First-principles data

Formula  Symmetry  Theory  Average DOS within approximately ±0.4 eV of the Fermi level [states/eV per atom]
MoNb5  Cmmm  r2SCAN  1.148